First-principles data

## Hf$_2$MoPd in P4/mmm
vdW-DF-cx results
density of states within about 0.2 eV of the Fermi energy: 0.657 states/eV per atom
average electron speed at the Fermi level: 4.117 10⁵ m/s

## SC16 GaAs in Pa-3, P substituting for As, 1 in 16
HSE06 results
remark: doubtful: it includes the strain energy of another functional's geometry
energy of substitution: 0.00 eV